Calculated properties

Within HSE06 (partly with r²SCAN force constants) + T-matrix and Boltzmann transport, a Sc-for-Zn substitution in wurtzite zinc oxide (q = +1, defect density 1×10²⁰ cm⁻³, without phonon-carrier scattering, orientational average) (remark: the same calculation in r2SCAN missed its lab check on dopants that give free carriers; the defect's scattering is probably a little low) is found to have a lattice thermal conductivity κL at 300 K including only the force-constant perturbation of the defect of 47.7 W/m-K.

Within a collision-limit estimate on r²SCAN-D4//PBE0-D3(BJ), the gas-phase reaction YCl2(OiPr) → YCl2 + OiPr (remark: not checked against measurements) is found to have a log10 of the upper limit to the high-pressure-limit rate constant (s⁻¹) at 200 °C of -34.3, a log10 of the upper limit to the high-pressure-limit rate constant (s⁻¹) at 300 °C of -25.1 and a log10 of the upper limit to the high-pressure-limit rate constant (s⁻¹) at 400 °C of -18.6.

Within HSE06 + Boltzmann transport with a constant relaxation time, La3Nb2N6 (I4/mmm) (relaxed using the r2SCAN functional) (remark: the same calculation in r2SCAN missed its lab check on Hall coefficients for a constant mean free path; so anisotropic that a polycrystal's value can lie far from the mean; numerically unsure, as it hardly conducts in one direction) is found to have an ordinary low-field Hall coefficient RH for B ∥ a at 295 K (negative for electrons) of -8.60 ×10⁻¹⁰ m³/C, a RH (ordinary, B → 0, B ∥ c, T = 295 K, negative if electron-like) of -12.0 ×10⁻¹⁰ m³/C and an ordinary Hall coefficient R0 in the weak-field limit at 295 K, averaged over directions (negative for electron-like carriers) of -9.74 ×10⁻¹⁰ m³/C.

MoO2Cl2 adsorbed on a full inhibitor layer of (dimethylamino)trimethylsilane (bound by SiMe3(NMe2) + H* → SiC3H9* + C2H7N; 3.9 per nm²), less one molecule per cell, on amorphous Ta2O5 with 4.7 OH per 100 Å² of surface (1.27 nm² surface unit cell) was studied in transition-state theory on rev-vdW-DF2//r²SCAN+rVV10 (remark: not checked against measurements; one patch of a glass that a learned potential made; the slab has a lower form; with estimated vibrations), where its Ea(molecular desorption, 400 °C) in the Arrhenius rate law equals 0.60 eV, its 250 °C rate constant for desorption as the intact molecule, as log10(k/s⁻¹) equals 11.7 and its 400 °C rate constant for desorption as the intact molecule, as log10(k/s⁻¹) equals 13.0.

V_O defect in amorphous In-Ga oxide, In/Ga = 3/1 (mean for O sites in In3Ga1 coordination) was studied in r²SCAN (remark: a learned potential made the glass; not checked against measurements), where its relative site energy versus the average O site (q = +2) equals 0.03 eV.

a shorted capacitor of tetragonal (P4mm) PbTiO3 (001) between Pt(001) electrodes (17 cation planes thick, ending in PbO, fcc Pt strained to fit the film, abrupt single-domain model, with La in place of all the outermost cations at its top interface, polarized toward the top interface) was studied in r²SCAN+rVV10 (remark: not checked against measurements; carriers spilled into the film in r2SCAN+rVV10, so barriers and fields reflect a pinned band edge, not the interface), where its P⊥(mid-film)/P⊥(bulk) equals 64 %.

a free pair of neutral carbon and xenon atoms (lowest electronic state found, positive when Xe carries the partial positive charge) was studied in scalar-relativistic r²SCAN, where its dipole moment at a separation of 0.15 Å equals -2.73 D, its dipole moment at a separation of 0.2 Å equals -2.49 D, its dipole moment at a separation of 0.25 Å equals -2.71 D, its dipole moment at a separation of 0.3 Å equals -3.21 D, its dipole moment at a separation of 0.35 Å equals -4.31 D and its dipole moment at a separation of 0.4 Å equals 2.22 D.

MoO2Br2 + SiH2 → MoO2(SiH2Br)Br (insertion, gas phase) was studied in ωB97X-D3(BJ) (remark: a species has a lower, rearranged form), where its Hirshfeld charge on Mo in the product equals 0.74 e and its Hirshfeld charge on Si in the product equals 0.18 e.